Relaxed structures from a DFT study of the etch step *Al + *OH + HCl(g) + H2O(g) → *Al-Cl + H2O(g) + H2O(g) (HCl turning OH into H2O, with H2O as the proton's relay) on hydroxylated α-Al2O3(1-102), with 4.1 terminal OH and 4.1 bridging OH per nm²

They can include metastable forms, forms that only their symmetry keeps from distorting, and reference structures, such as a clean host or a free molecule. Many lattices were held, and may come from another functional. Learned potentials proposed many of the starting structures, and made any amorphous part.

A slab (60 Al, 1 Cl, 23 H and 101 O atoms), relaxed in r2SCAN+rVV10 with the first 65 atoms held:
185
Lattice="10.7983 0 0 0.6738 11.2722 0 0 0 30" pbc="T T F"
H 9.309 0.597 6
H 5.128 2.852 6.002
H 0.938 5.106 6
H 7.551 7.364 6.001
H 3.372 9.616 6.002
O 9.184 0.006 6.743
O 5 2.26 6.744
O 0.815 4.515 6.743
O 7.428 6.771 6.744
O 3.245 9.024 6.744
H 6.199 1.309 7.363
H 2.016 3.564 7.362
H 8.631 5.818 7.363
H 4.444 8.073 7.362
H 11.059 10.328 7.363
O 6.59 0.655 8.027
O 2.406 2.909 8.026
O 9.019 5.164 8.027
O 4.834 7.418 8.027
O 0.65 9.673 8.026
O 1.939 0.255 8.116
O 8.552 2.51 8.116
O 4.368 4.764 8.116
O 10.981 7.018 8.116
O 6.796 9.273 8.116
Al 8.48 0.653 8.254
Al 4.296 2.907 8.255
Al 10.91 5.162 8.255
Al 6.725 7.416 8.255
Al 2.541 9.671 8.255
Al 1.013 1.689 8.575
Al 7.627 3.944 8.575
Al 3.443 6.198 8.575
Al 10.056 8.452 8.575
Al 5.872 10.707 8.576
O 10.252 0.896 9.113
O 4.387 1.123 9.067
O 6.068 3.15 9.114
O 0.202 3.378 9.067
O 1.883 5.405 9.114
O 6.816 5.633 9.067
O 8.497 7.659 9.114
O 2.631 7.887 9.067
O 4.312 9.914 9.114
O 9.245 10.141 9.067
Al 2.867 0.288 9.807
Al 9.481 2.543 9.807
Al 5.297 4.797 9.807
Al 1.112 7.052 9.807
Al 7.726 9.306 9.807
Al 6.195 1.466 9.877
Al 2.01 3.721 9.877
Al 8.624 5.976 9.878
Al 4.439 8.23 9.877
Al 11.053 10.484 9.877
O 7.992 1.322 10.22
O 1.82 1.793 10.235
O 3.807 3.576 10.22
O 8.433 4.047 10.235
O 10.421 5.831 10.22
O 4.249 6.301 10.235
O 6.236 8.085 10.22
O 10.862 8.556 10.235
O 2.051 10.34 10.22
O 6.678 10.811 10.236
O 10.095 2.151 11.536
O 5.915 4.411 11.535
O 1.724 6.667 11.535
O 8.334 8.914 11.545
O 4.158 11.172 11.536
O 5.494 1.72 11.556
O 1.307 3.978 11.554
O 7.921 6.233 11.563
O 3.738 8.487 11.556
O 10.347 10.733 11.56
Al 8.586 0.918 11.901
Al 1.105 2.055 11.929
Al 4.406 3.178 11.898
Al 7.723 4.313 11.928
Al 11.014 5.435 11.899
Al 3.535 6.573 11.927
Al 6.836 7.699 11.906
Al 10.14 8.827 11.931
Al 2.646 9.944 11.901
Al 5.97 11.074 11.932
O 7.097 0.088 12.632
O 1.228 0.343 12.611
O 2.914 2.348 12.623
O 7.846 2.6 12.602
O 9.524 4.605 12.632
O 3.663 4.859 12.602
O 5.343 6.861 12.626
O 10.271 7.112 12.61
O 1.152 9.116 12.632
O 6.094 9.365 12.622
Al 3.047 0.633 13.301
Al 6.354 1.767 13.333
Al 9.651 2.882 13.3
Al 2.171 4.025 13.322
Al 5.47 5.147 13.295
Al 8.776 6.285 13.335
Al 1.278 7.406 13.301
Al 4.602 8.536 13.338
Al 11.209 10.78 13.349
Al 7.892 9.656 13.351
O 4.854 0.534 13.7
O 9.447 0.966 13.68
O 0.664 2.798 13.688
O 5.268 3.232 13.669
O 7.277 5.056 13.708
O 1.082 5.486 13.667
O 3.091 7.305 13.691
O 7.698 7.738 13.71
O 9.703 9.559 13.718
O 3.505 9.991 13.674
O 2.319 0.905 14.983
O 6.956 1.382 15.003
O 8.937 3.157 14.981
O 2.765 3.638 15.006
O 4.763 5.414 14.988
O 9.385 5.887 15.024
O 0.556 7.677 14.994
O 5.196 8.14 15.02
O 0.996 10.385 15.046
O 7.219 9.907 15.064
Al 4.561 3.484 15.344
Al 0.407 5.728 15.344
Al 5.492 0.13 15.436
Al 8.737 1.206 15.364
Al 1.281 2.405 15.413
Al 7.874 4.624 15.42
Al 3.716 6.908 15.407
Al 7.007 8.042 15.409
Al 2.802 10.264 15.352
Al 10.28 9.179 15.462
O 10.562 1.576 16.133
O 4.679 1.818 16.098
O 0.511 4.049 16.103
O 2.199 6.077 16.135
O 2.929 8.565 16.092
O 4.602 10.592 16.148
O 6.365 3.832 16.158
O 7.135 6.319 16.187
O 9.553 10.808 16.174
O 8.806 8.302 16.253
Al 3.141 1.009 16.639
Al 9.754 3.237 16.63
Al 1.396 7.757 16.62
Al 5.548 5.516 16.651
Al 8.949 6.504 16.836
Al 4.651 8.814 16.94
Al 6.451 2.052 16.97
Al 2.286 4.284 16.958
Al 8.014 10.067 16.955
Al 11.334 11.09 16.981
O 6.32 0.239 17.089
O 2.205 2.438 17.103
O 8.826 4.668 17.1
O 4.615 6.948 17.108
O 8.359 2.034 17.183
O 4.168 4.297 17.198
O 10.816 6.524 17.164
O 6.52 8.804 17.199
O 11.264 9.18 17.173
O 2.416 11.061 17.187
H 0.428 5.873 17.844
H 8.816 1.403 17.851
H 4.572 3.638 17.862
H 2.809 10.408 17.864
H 6.743 8.267 17.975
O 10.044 0.555 18.482
O 5.765 2.733 18.479
O 1.564 4.96 18.452
O 3.96 9.448 18.464
O 8.526 6.829 18.657
H 10.789 8.529 18.699
H 8.464 5.95 19.059
H 9.328 7.331 19.106
H 10.243 11.248 19.09
H 5.643 2.13 19.216
H 1.444 4.403 19.222
H 3.812 8.862 19.207
Cl 8.37 9.976 19.196
O 10.586 8.025 19.539
H 10.206 8.714 20.102

A slab (60 Al, 1 Cl, 23 H and 101 O atoms), relaxed in r2SCAN+rVV10 with the first 65 atoms held:
185
Lattice="10.7983 0 0 0.6738 11.2722 0 0 0 30" pbc="T T F"
H 9.309 0.597 6
H 5.128 2.852 6.002
H 0.938 5.106 6
H 7.551 7.364 6.001
H 3.372 9.616 6.002
O 9.184 0.006 6.743
O 5 2.26 6.744
O 0.815 4.515 6.743
O 7.428 6.771 6.744
O 3.245 9.024 6.744
H 6.199 1.309 7.363
H 2.016 3.564 7.362
H 8.631 5.818 7.363
H 4.444 8.073 7.362
H 11.059 10.328 7.363
O 6.59 0.655 8.027
O 2.406 2.909 8.026
O 9.019 5.164 8.027
O 4.834 7.418 8.027
O 0.65 9.673 8.026
O 1.939 0.255 8.116
O 8.552 2.51 8.116
O 4.368 4.764 8.116
O 10.981 7.018 8.116
O 6.796 9.273 8.116
Al 8.48 0.653 8.254
Al 4.296 2.907 8.255
Al 10.91 5.162 8.255
Al 6.725 7.416 8.255
Al 2.541 9.671 8.255
Al 1.013 1.689 8.575
Al 7.627 3.944 8.575
Al 3.443 6.198 8.575
Al 10.056 8.452 8.575
Al 5.872 10.707 8.576
O 10.252 0.896 9.113
O 4.387 1.123 9.067
O 6.068 3.15 9.114
O 0.202 3.378 9.067
O 1.883 5.405 9.114
O 6.816 5.633 9.067
O 8.497 7.659 9.114
O 2.631 7.887 9.067
O 4.312 9.914 9.114
O 9.245 10.141 9.067
Al 2.867 0.288 9.807
Al 9.481 2.543 9.807
Al 5.297 4.797 9.807
Al 1.112 7.052 9.807
Al 7.726 9.306 9.807
Al 6.195 1.466 9.877
Al 2.01 3.721 9.877
Al 8.624 5.976 9.878
Al 4.439 8.23 9.877
Al 11.053 10.484 9.877
O 7.992 1.322 10.22
O 1.82 1.793 10.235
O 3.807 3.576 10.22
O 8.433 4.047 10.235
O 10.421 5.831 10.22
O 4.249 6.301 10.235
O 6.236 8.085 10.22
O 10.862 8.556 10.235
O 2.051 10.34 10.22
O 6.678 10.811 10.236
O 10.092 2.155 11.54
O 5.912 4.409 11.536
O 1.725 6.662 11.537
O 8.342 8.918 11.535
O 4.154 11.173 11.535
O 5.493 1.722 11.557
O 1.306 3.975 11.559
O 7.923 6.229 11.557
O 3.735 8.484 11.556
O 10.35 10.739 11.559
Al 8.591 0.931 11.904
Al 1.1 2.062 11.93
Al 4.403 3.18 11.9
Al 7.724 4.313 11.932
Al 11.015 5.432 11.901
Al 3.534 6.566 11.929
Al 6.834 7.688 11.9
Al 10.151 8.823 11.929
Al 2.645 9.943 11.9
Al 5.965 11.079 11.928
O 7.097 0.095 12.625
O 1.229 0.348 12.608
O 2.91 2.351 12.63
O 7.848 2.604 12.618
O 9.527 4.601 12.635
O 3.661 4.855 12.607
O 5.341 6.858 12.627
O 10.275 7.11 12.609
O 1.154 9.112 12.63
O 6.09 9.365 12.605
Al 3.037 0.636 13.301
Al 6.357 1.77 13.337
Al 9.649 2.892 13.335
Al 2.17 4.023 13.339
Al 5.473 5.144 13.303
Al 8.781 6.277 13.338
Al 1.281 7.397 13.305
Al 4.598 8.533 13.33
Al 7.899 9.654 13.3
Al 11.208 10.792 13.338
O 4.847 0.542 13.697
O 9.447 0.976 13.687
O 0.664 2.798 13.706
O 5.264 3.228 13.674
O 7.282 5.046 13.702
O 1.082 5.483 13.681
O 3.09 7.305 13.698
O 7.694 7.738 13.673
O 9.705 9.563 13.706
O 3.508 9.99 13.672
O 2.321 0.898 14.989
O 6.949 1.375 15.017
O 8.963 3.152 15.048
O 2.769 3.639 15.027
O 4.746 5.415 14.99
O 9.381 5.891 15.019
O 0.565 7.665 14.999
O 5.19 8.141 15.014
O 7.185 9.915 14.988
O 1.009 10.389 15.022
Al 6.987 7.996 15.349
Al 5.465 0.141 15.418
Al 8.756 1.258 15.38
Al 1.248 2.388 15.434
Al 4.572 3.489 15.352
Al 7.911 4.641 15.44
Al 0.372 5.73 15.357
Al 3.706 6.917 15.426
Al 10.314 9.169 15.432
Al 2.816 10.247 15.351
O 4.689 1.803 16.122
O 0.517 4.066 16.137
O 7.111 6.318 16.104
O 2.939 8.563 16.114
O 4.618 10.586 16.15
O 10.542 1.544 16.168
O 6.362 3.832 16.151
O 2.186 6.088 16.181
O 8.798 8.339 16.164
O 9.551 10.824 16.159
Al 3.136 0.996 16.648
Al 5.563 5.516 16.64
Al 1.38 7.776 16.642
Al 7.982 10.018 16.652
Al 9.778 3.266 16.831
Al 2.294 4.27 16.919
Al 11.341 11.054 16.945
Al 6.414 2.024 16.969
Al 8.862 6.561 16.964
Al 4.712 8.803 16.967
O 6.373 0.17 17.101
O 2.197 2.417 17.097
O 8.786 4.722 17.114
O 4.632 6.945 17.117
O 11.252 9.202 17.122
O 8.288 2.035 17.223
O 4.165 4.3 17.214
O 10.77 6.565 17.209
O 6.596 8.797 17.197
O 2.428 11.044 17.189
H 8.601 1.373 17.881
H 4.59 3.624 17.865
H 11.117 5.921 17.876
H 6.996 8.136 17.863
H 2.815 10.393 17.863
O 10.109 0.45 18.539
O 5.631 2.613 18.471
O 1.532 4.732 18.517
O 8.167 7.208 18.481
O 3.996 9.454 18.471
O 10.408 3.022 18.605
H 0.466 3.552 18.738
H 10.522 2.032 18.765
H 6.165 2.93 19.204
H 8.022 6.589 19.202
H 2.103 4.945 19.258
H 3.982 8.937 19.276
H 10.74 11.119 19.284
H 8.938 3.834 19.539
Cl 8.038 4.232 20.399

A slab (60 Al, 1 Cl, 23 H and 101 O atoms), relaxed in r2SCAN+rVV10 with the first 65 atoms held:
185
Lattice="10.7983 0 0 0.6738 11.2722 0 0 0 30" pbc="T T F"
H 9.309 0.597 6
H 5.128 2.852 6.002
H 0.938 5.106 6
H 7.551 7.364 6.001
H 3.372 9.616 6.002
O 9.184 0.006 6.743
O 5 2.26 6.744
O 0.815 4.515 6.743
O 7.428 6.771 6.744
O 3.245 9.024 6.744
H 6.199 1.309 7.363
H 2.016 3.564 7.362
H 8.631 5.818 7.363
H 4.444 8.073 7.362
H 11.059 10.328 7.363
O 6.59 0.655 8.027
O 2.406 2.909 8.026
O 9.019 5.164 8.027
O 4.834 7.418 8.027
O 0.65 9.673 8.026
O 1.939 0.255 8.116
O 8.552 2.51 8.116
O 4.368 4.764 8.116
O 10.981 7.018 8.116
O 6.796 9.273 8.116
Al 8.48 0.653 8.254
Al 4.296 2.907 8.255
Al 10.91 5.162 8.255
Al 6.725 7.416 8.255
Al 2.541 9.671 8.255
Al 1.013 1.689 8.575
Al 7.627 3.944 8.575
Al 3.443 6.198 8.575
Al 10.056 8.452 8.575
Al 5.872 10.707 8.576
O 10.252 0.896 9.113
O 4.387 1.123 9.067
O 6.068 3.15 9.114
O 0.202 3.378 9.067
O 1.883 5.405 9.114
O 6.816 5.633 9.067
O 8.497 7.659 9.114
O 2.631 7.887 9.067
O 4.312 9.914 9.114
O 9.245 10.141 9.067
Al 2.867 0.288 9.807
Al 9.481 2.543 9.807
Al 5.297 4.797 9.807
Al 1.112 7.052 9.807
Al 7.726 9.306 9.807
Al 6.195 1.466 9.877
Al 2.01 3.721 9.877
Al 8.624 5.976 9.878
Al 4.439 8.23 9.877
Al 11.053 10.484 9.877
O 7.992 1.322 10.22
O 1.82 1.793 10.235
O 3.807 3.576 10.22
O 8.433 4.047 10.235
O 10.421 5.831 10.22
O 4.249 6.301 10.235
O 6.236 8.085 10.22
O 10.862 8.556 10.235
O 2.051 10.34 10.22
O 6.678 10.811 10.236
O 10.095 2.156 11.531
O 5.905 4.415 11.541
O 1.725 6.665 11.539
O 8.338 8.914 11.538
O 4.159 11.168 11.535
O 5.494 1.727 11.557
O 1.311 3.982 11.556
O 7.918 6.23 11.559
O 3.74 8.479 11.559
O 10.348 10.735 11.555
Al 8.588 0.923 11.898
Al 1.107 2.059 11.927
Al 4.405 3.189 11.903
Al 7.712 4.319 11.927
Al 11.02 5.44 11.904
Al 3.532 6.571 11.927
Al 6.831 7.687 11.902
Al 10.151 8.819 11.93
Al 2.648 9.936 11.899
Al 5.968 11.076 11.931
O 7.096 0.091 12.625
O 1.233 0.341 12.598
O 2.914 2.351 12.618
O 7.843 2.605 12.602
O 9.523 4.608 12.628
O 3.665 4.867 12.627
O 10.274 7.11 12.615
O 1.158 9.106 12.627
O 6.087 9.36 12.62
O 5.34 6.862 12.654
Al 3.04 0.635 13.292
Al 6.352 1.781 13.326
Al 9.653 2.891 13.294
Al 2.165 4.028 13.335
Al 5.46 5.151 13.346
Al 8.786 6.276 13.338
Al 1.276 7.401 13.332
Al 7.906 9.648 13.304
Al 11.209 10.783 13.329
Al 4.601 8.527 13.352
O 4.85 0.553 13.691
O 9.449 0.971 13.663
O 0.663 2.792 13.681
O 5.262 3.241 13.689
O 7.272 5.051 13.707
O 1.083 5.489 13.685
O 3.095 7.306 13.702
O 7.69 7.732 13.679
O 9.712 9.546 13.7
O 3.512 9.98 13.676
O 2.321 0.898 14.966
O 6.951 1.373 15.007
O 8.937 3.147 14.98
O 2.769 3.626 15.005
O 9.373 5.895 15.022
O 0.61 7.657 15.042
O 7.174 9.911 14.987
O 1.008 10.39 15.003
O 4.772 5.428 15.09
O 5.181 8.115 15.086
Al 8.76 1.229 15.345
Al 2.782 10.237 15.343
Al 5.478 0.166 15.406
Al 1.274 2.392 15.4
Al 4.557 3.5 15.374
Al 7.884 4.635 15.419
Al 0.397 5.785 15.381
Al 3.657 6.896 15.41
Al 7.009 7.978 15.36
Al 10.362 9.138 15.439
O 10.559 1.565 16.14
O 4.697 1.81 16.147
O 0.499 4.051 16.078
O 7.111 6.315 16.145
O 2.956 8.561 16.148
O 4.628 10.621 16.098
O 9.552 10.822 16.097
O 6.359 3.786 16.156
O 2.207 6.057 16.202
O 8.8 8.334 16.165
Al 3.126 1.002 16.62
Al 9.759 3.25 16.645
Al 8.012 10.029 16.621
Al 5.648 5.425 16.835
Al 6.487 2.023 16.95
Al 8.9 6.517 16.922
Al 1.411 7.764 16.92
Al 4.72 8.942 16.901
Al 2.201 4.254 16.971
Al 11.318 11.059 16.969
O 6.394 0.174 17.101
O 2.191 2.413 17.075
O 8.797 4.662 17.084
O 11.208 9.225 17.111
O 8.368 2.023 17.18
O 4.096 4.294 17.248
O 10.747 6.503 17.201
O 4.618 6.967 17.229
O 6.596 8.808 17.183
O 2.423 11.047 17.165
H 11.128 5.784 17.842
H 2.883 10.431 17.84
H 8.766 1.375 17.856
H 4.402 3.631 17.909
H 6.94 8.184 17.874
H 3.989 6.83 17.971
O 1.29 4.686 18.448
O 4.168 9.641 18.441
O 9.94 0.458 18.467
O 5.918 2.67 18.538
O 8.144 7.006 18.509
O 6.25 5.24 18.592
H 7.086 5.779 18.75
H 6.367 4.264 18.787
Cl 2.163 7.502 19.073
H 3.783 9.064 19.109
H 1.708 5.157 19.174
H 8.726 7.243 19.236
H 5.872 2.051 19.271
H 10.572 11.195 19.261

A slab (60 Al, 1 Cl, 19 H and 99 O atoms), relaxed in r2SCAN+rVV10 with the first 65 atoms held:
179
Lattice="10.7983 0 0 0.6738 11.2722 0 0 0 30" pbc="T T F"
H 9.309 0.597 6
H 5.128 2.852 6.002
H 0.938 5.106 6
H 7.551 7.364 6.001
H 3.372 9.616 6.002
O 9.184 0.006 6.743
O 5 2.26 6.744
O 0.815 4.515 6.743
O 7.428 6.771 6.744
O 3.245 9.024 6.744
H 6.199 1.309 7.363
H 2.016 3.564 7.362
H 8.631 5.818 7.363
H 4.444 8.073 7.362
H 11.059 10.328 7.363
O 6.59 0.655 8.027
O 2.406 2.909 8.026
O 9.019 5.164 8.027
O 4.834 7.418 8.027
O 0.65 9.673 8.026
O 1.939 0.255 8.116
O 8.552 2.51 8.116
O 4.368 4.764 8.116
O 10.981 7.018 8.116
O 6.796 9.273 8.116
Al 8.48 0.653 8.254
Al 4.296 2.907 8.255
Al 10.91 5.162 8.255
Al 6.725 7.416 8.255
Al 2.541 9.671 8.255
Al 1.013 1.689 8.575
Al 7.627 3.944 8.575
Al 3.443 6.198 8.575
Al 10.056 8.452 8.575
Al 5.872 10.707 8.576
O 10.252 0.896 9.113
O 4.387 1.123 9.067
O 6.068 3.15 9.114
O 0.202 3.378 9.067
O 1.883 5.405 9.114
O 6.816 5.633 9.067
O 8.497 7.659 9.114
O 2.631 7.887 9.067
O 4.312 9.914 9.114
O 9.245 10.141 9.067
Al 2.867 0.288 9.807
Al 9.481 2.543 9.807
Al 5.297 4.797 9.807
Al 1.112 7.052 9.807
Al 7.726 9.306 9.807
Al 6.195 1.466 9.877
Al 2.01 3.721 9.877
Al 8.624 5.976 9.878
Al 4.439 8.23 9.877
Al 11.053 10.484 9.877
O 7.992 1.322 10.22
O 1.82 1.793 10.235
O 3.807 3.576 10.22
O 8.433 4.047 10.235
O 10.421 5.831 10.22
O 4.249 6.301 10.235
O 6.236 8.085 10.22
O 10.862 8.556 10.235
O 2.051 10.34 10.22
O 6.678 10.811 10.236
O 10.096 2.153 11.538
O 5.909 4.407 11.539
O 1.726 6.663 11.537
O 8.341 8.918 11.535
O 4.155 11.173 11.537
O 5.49 1.721 11.559
O 1.308 3.976 11.557
O 7.92 6.23 11.556
O 3.736 8.485 11.557
O 10.351 10.741 11.559
Al 8.586 0.927 11.904
Al 1.108 2.062 11.931
Al 4.403 3.18 11.902
Al 7.719 4.313 11.93
Al 11.016 5.433 11.9
Al 3.535 6.567 11.93
Al 6.832 7.687 11.9
Al 10.151 8.824 11.929
Al 2.648 9.945 11.902
Al 5.964 11.079 11.93
O 7.094 0.094 12.626
O 1.234 0.349 12.614
O 2.913 2.35 12.628
O 7.844 2.6 12.605
O 9.525 4.604 12.624
O 3.661 4.855 12.61
O 5.339 6.856 12.628
O 10.275 7.111 12.608
O 1.157 9.115 12.633
O 6.089 9.364 12.604
Al 3.042 0.64 13.308
Al 6.353 1.772 13.336
Al 9.655 2.889 13.307
Al 2.17 4.025 13.339
Al 5.465 5.141 13.311
Al 8.782 6.278 13.334
Al 1.283 7.397 13.305
Al 4.599 8.531 13.332
Al 7.895 9.652 13.301
Al 11.21 10.795 13.338
O 4.847 0.546 13.708
O 9.446 0.975 13.691
O 0.669 2.797 13.699
O 5.263 3.228 13.688
O 7.274 5.05 13.701
O 1.078 5.483 13.681
O 3.09 7.305 13.7
O 7.693 7.737 13.675
O 9.708 9.559 13.699
O 3.516 9.993 13.676
O 2.341 0.905 15.009
O 6.944 1.378 15.013
O 8.948 3.175 14.979
O 2.766 3.629 15.022
O 4.751 5.411 15.002
O 9.376 5.894 15.017
O 0.565 7.67 14.997
O 5.189 8.138 15.015
O 7.179 9.916 14.987
O 1.028 10.397 15.025
Al 5.466 0.157 15.441
Al 8.739 1.249 15.391
Al 1.283 2.409 15.432
Al 4.569 3.477 15.378
Al 7.891 4.66 15.431
Al 0.369 5.734 15.361
Al 3.703 6.914 15.43
Al 6.983 7.99 15.353
Al 10.304 9.147 15.419
Al 2.843 10.249 15.357
O 0.491 4.048 16.13
O 7.117 6.311 16.117
O 2.935 8.564 16.122
O 9.562 10.8 16.112
O 10.587 1.554 16.154
O 4.712 1.807 16.179
O 6.363 3.832 16.189
O 2.175 6.086 16.162
O 8.796 8.331 16.163
O 4.615 10.59 16.173
Al 7.99 10.01 16.635
Al 3.14 1.015 16.682
Al 9.705 3.243 16.668
Al 5.563 5.521 16.656
Al 1.374 7.77 16.655
Al 11.362 11.042 16.847
Al 6.565 2.016 16.974
Al 2.246 4.305 16.971
Al 8.885 6.549 16.976
Al 4.707 8.801 16.984
O 6.406 0.166 17.102
O 2.204 2.448 17.126
O 8.811 4.705 17.116
O 4.633 6.95 17.119
O 11.247 9.211 17.119
O 8.395 2.015 17.155
O 4.135 4.324 17.193
O 10.777 6.557 17.204
O 6.595 8.797 17.196
O 2.411 11.065 17.222
H 4.439 3.721 17.916
H 0.372 5.903 17.874
H 6.995 8.143 17.863
H 2.806 10.397 17.881
H 9.132 1.095 18.061
O 9.9 0.462 18.435
O 1.565 4.968 18.486
O 8.184 7.215 18.483
O 3.983 9.456 18.481
Cl 5.829 2.625 19.004
H 10.216 11.123 19.088
H 1.458 4.398 19.249
H 8.044 6.628 19.229
H 3.895 8.901 19.257

A slab (60 Al, 1 Cl, 19 H and 99 O atoms), relaxed in r2SCAN+rVV10 with the first 65 atoms held:
179
Lattice="10.7983 0 0 0.6738 11.2722 0 0 0 30" pbc="T T F"
H 9.309 0.597 6
H 5.128 2.852 6.002
H 0.938 5.106 6
H 7.551 7.364 6.001
H 3.372 9.616 6.002
O 9.184 0.006 6.743
O 5 2.26 6.744
O 0.815 4.515 6.743
O 7.428 6.771 6.744
O 3.245 9.024 6.744
H 6.199 1.309 7.363
H 2.016 3.564 7.362
H 8.631 5.818 7.363
H 4.444 8.073 7.362
H 11.059 10.328 7.363
O 6.59 0.655 8.027
O 2.406 2.909 8.026
O 9.019 5.164 8.027
O 4.834 7.418 8.027
O 0.65 9.673 8.026
O 1.939 0.255 8.116
O 8.552 2.51 8.116
O 4.368 4.764 8.116
O 10.981 7.018 8.116
O 6.796 9.273 8.116
Al 8.48 0.653 8.254
Al 4.296 2.907 8.255
Al 10.91 5.162 8.255
Al 6.725 7.416 8.255
Al 2.541 9.671 8.255
Al 1.013 1.689 8.575
Al 7.627 3.944 8.575
Al 3.443 6.198 8.575
Al 10.056 8.452 8.575
Al 5.872 10.707 8.576
O 10.252 0.896 9.113
O 4.387 1.123 9.067
O 6.068 3.15 9.114
O 0.202 3.378 9.067
O 1.883 5.405 9.114
O 6.816 5.633 9.067
O 8.497 7.659 9.114
O 2.631 7.887 9.067
O 4.312 9.914 9.114
O 9.245 10.141 9.067
Al 2.867 0.288 9.807
Al 9.481 2.543 9.807
Al 5.297 4.797 9.807
Al 1.112 7.052 9.807
Al 7.726 9.306 9.807
Al 6.195 1.466 9.877
Al 2.01 3.721 9.877
Al 8.624 5.976 9.878
Al 4.439 8.23 9.877
Al 11.053 10.484 9.877
O 7.992 1.322 10.22
O 1.82 1.793 10.235
O 3.807 3.576 10.22
O 8.433 4.047 10.235
O 10.421 5.831 10.22
O 4.249 6.301 10.235
O 6.236 8.085 10.22
O 10.862 8.556 10.235
O 2.051 10.34 10.22
O 6.678 10.811 10.236
O 10.096 2.152 11.537
O 5.908 4.406 11.538
O 1.726 6.663 11.536
O 8.34 8.919 11.536
O 4.155 11.173 11.538
O 5.49 1.72 11.56
O 1.309 3.976 11.556
O 7.92 6.23 11.556
O 3.736 8.485 11.557
O 10.351 10.74 11.56
Al 8.586 0.927 11.904
Al 1.108 2.061 11.93
Al 4.403 3.18 11.902
Al 7.719 4.313 11.93
Al 11.016 5.432 11.9
Al 3.536 6.568 11.93
Al 6.832 7.688 11.901
Al 10.15 8.824 11.929
Al 2.648 9.945 11.902
Al 5.965 11.079 11.931
O 7.094 0.094 12.628
O 1.234 0.349 12.614
O 2.913 2.349 12.629
O 7.843 2.6 12.604
O 9.524 4.604 12.623
O 3.66 4.855 12.61
O 5.34 6.856 12.628
O 10.275 7.111 12.606
O 1.157 9.115 12.632
O 6.089 9.365 12.606
Al 3.042 0.639 13.31
Al 6.353 1.771 13.337
Al 9.654 2.888 13.304
Al 2.17 4.024 13.339
Al 5.465 5.142 13.31
Al 8.781 6.279 13.332
Al 1.283 7.396 13.303
Al 4.6 8.531 13.333
Al 7.895 9.653 13.306
Al 11.21 10.794 13.338
O 4.847 0.545 13.711
O 9.446 0.975 13.689
O 0.668 2.797 13.698
O 5.263 3.228 13.688
O 7.273 5.051 13.699
O 1.078 5.481 13.679
O 3.091 7.306 13.699
O 7.693 7.739 13.677
O 9.708 9.559 13.701
O 3.516 9.993 13.676
O 2.339 0.903 15.012
O 6.945 1.38 15.015
O 8.945 3.175 14.976
O 2.765 3.627 15.024
O 4.75 5.411 15.002
O 9.375 5.892 15.014
O 0.565 7.664 14.992
O 5.191 8.141 15.017
O 7.183 9.917 14.996
O 1.028 10.399 15.023
Al 5.467 0.155 15.445
Al 8.74 1.248 15.388
Al 1.281 2.407 15.43
Al 4.57 3.477 15.378
Al 7.889 4.663 15.428
Al 0.366 5.735 15.357
Al 3.705 6.915 15.429
Al 6.986 7.997 15.357
Al 10.305 9.142 15.421
Al 2.838 10.248 15.355
O 10.586 1.557 16.148
O 0.492 4.05 16.128
O 7.116 6.312 16.115
O 2.935 8.565 16.12
O 9.564 10.805 16.119
O 4.708 1.808 16.18
O 6.363 3.832 16.189
O 2.176 6.085 16.158
O 8.795 8.331 16.168
O 4.607 10.592 16.179
Al 1.375 7.765 16.65
Al 3.137 1.014 16.684
Al 9.706 3.247 16.656
Al 5.564 5.522 16.655
Al 7.995 10.013 16.658
Al 11.347 11.03 16.857
Al 6.563 2.016 16.974
Al 2.246 4.306 16.967
Al 8.882 6.549 16.979
Al 4.706 8.802 16.986
O 6.4 0.17 17.102
O 2.199 2.447 17.132
O 8.81 4.703 17.113
O 4.631 6.95 17.119
O 11.25 9.201 17.102
O 8.396 2.018 17.159
O 4.134 4.324 17.192
O 10.774 6.554 17.201
O 6.594 8.799 17.203
O 2.398 11.073 17.245
H 4.441 3.72 17.915
H 0.363 5.906 17.875
H 6.991 8.143 17.871
H 2.8 10.391 17.887
H 9.089 1.099 18.035
O 9.779 0.367 18.419
O 1.568 4.97 18.482
O 8.171 7.204 18.482
O 3.977 9.454 18.484
Cl 5.831 2.632 19.005
H 10.232 0.708 19.196
H 8.045 6.628 19.238
H 1.533 4.443 19.281
H 3.884 8.891 19.254
